HexSH adsorbed on amorphous Si3N4 with 4.3 NH2 and 4.3 NH per nm² (non-dissociative adsorption, θ = 0.86 nm⁻²) was studied in r2SCAN+rVV10 (remark: one small patch, and a learned potential made the glass; the surface is metastable, as it has a lower form), where its shortest hydrogen bond donated by the adsorbate's S-H group, H···N distance equals 2.12 Å and its largest S-H bond length change upon adsorption equals 0.019 Å.
BuSH adsorbed on Si(100)-(2×1), with one OH and one H on each dimer, and every OH on the same side of the row (non-dissociative adsorption, θ = 0.85 nm⁻²) was studied in r2SCAN+rVV10, where its shortest hydrogen bond donated by the adsorbate's S-H group, H···O distance equals 2.10 Å and its largest S-C bond length change upon adsorption equals 0.010 Å.